Calculated properties

The reaction HfI4 → HfI3* + I* at a full inhibitor layer of aniline (bound by aniline → C6H6N* + ½ H2; 1.9 per nm²), less one molecule per cell, on clean Ru(0001) surface (surface cell area 1.57 nm²) was studied in optB88-vdW//r2SCAN+rVV10 (remark: not checked against measurements; other bonds change too), where its transition-state energy (relative to the separated reactants) equals -4.37 eV, its activation barrier (from the adsorbed state) equals 0.07 eV, its shift of the transition-state energy by the inhibitor (inhibited less uninhibited surface, each at its best site) equals 0.27 eV and its reaction energy (from the separated reactants to the adsorbed products) equals -4.46 eV. Within rev-vdW-DF2//r2SCAN+rVV10, the reaction [C11H19O2]* + MoCl5 → Cl* + [C11H19O2]MoCl4* at a full inhibitor layer of 2,2,6,6-tetramethyl-3,5-heptanedione (enol) (bound by Hthd + OH* → C11H19O2* + H2O; 1.4 per nm²), less one molecule per cell, on OH-terminated amorphous SiO2 (4.1 OH nm⁻²) (surface cell area 1.45 nm²) (remark: not checked against measurements; from a constrained structure, not a true saddle; one patch of a glass that a learned potential made; the slab has a lower form) is found to have a transition-state energy (relative to the separated reactants) of 2.93 eV and an activation barrier (from the adsorbed state) of 4.02 eV. The reaction Mo(CO)6 → MoC6O6(NH2)* (in which the surface's Si-N bond parts, with what it took from the surface in brackets) at a full inhibitor layer of acetic acid (bound by AcOH + NH2* → C2H3O2* + NH3; 4.3 per nm²), less one molecule per cell, on amorphous Si3N4 with 4.3×10¹⁴ cm⁻² NH2 and 4.3×10¹⁴ cm⁻² NH (surface cell area 1.16 nm²) was studied in optB88-vdW//r2SCAN+rVV10 (remark: not checked against measurements; its edge-sharing tetrahedra may be unusually reactive; one patch of a glass that a learned potential made; the slab has a lower form), where its transition-state energy (relative to the separated reactants) equals 0.89 eV, its activation barrier (from the adsorbed state) equals 1.66 eV, its shift of the transition-state energy by the inhibitor (inhibited less uninhibited surface, each at its best site) equals -0.01 eV and its reaction energy (from the separated reactants to the adsorbed products) equals -0.72 eV. Within optB88-vdW//r2SCAN+rVV10, the reaction [C2H5S]* + MoCl5 → Cl* + [C2H5S]MoCl4 at a full inhibitor layer of ethanethiol (bound by EtSH + OH* → C2H5S* + H2O; 4.5 per nm²) on OH-terminated amorphous Al2O3 (7.2 OH nm⁻²) (surface cell area 1.11 nm²) (remark: not checked against measurements; from a constrained structure, not a true saddle; one patch of a glass that a learned potential made; the slab has a lower form) is found to have a transition-state energy (relative to the separated reactants) of -0.94 eV and an activation barrier (from the adsorbed state) of 0.33 eV. Within rev-vdW-DF2//r2SCAN+rVV10, the reaction [C6H5N3]* + Mo(CO)6 → [C6H5N3]Mo(CO)5* + CO at a full inhibitor layer of benzotriazole (bound by benzotriazole → C6H5N3*; 2.0 per nm²) on clean W(110) surface (surface cell area 1.48 nm²) (remark: not checked against measurements) is found to have a transition-state energy (relative to the separated reactants) of 0.83 eV, an activation barrier (from the adsorbed state) of 1.27 eV, a reaction energy (from the separated reactants to the adsorbed products) of -1.86 eV and a reaction energy (from the separated reactants to the separated products) of 0.10 eV. Within r2SCAN+rVV10, the reaction O-[C3H9Si]* + HfI4 → O-HfI3* + [C3H9Si]I at a full inhibitor layer of (dimethylamino)trimethylsilane (bound by SiMe3(NMe2) + H* → SiC3H9* + C2H7N; 2.5 per nm²) on OH-terminated amorphous HfO2 (6.7 OH nm⁻²) (surface cell area 1.19 nm²) (remark: not checked against measurements; from a constrained structure, not a true saddle; one patch of a glass that a learned potential made) is found to have a transition-state energy (relative to the separated reactants) of -0.10 eV and an activation barrier (from the adsorbed state) of 0.84 eV.